First-principles data

When ScTe2 in Immm, orthorhombic is calculated with r²SCAN, the volume is 27.5 Å³/atom.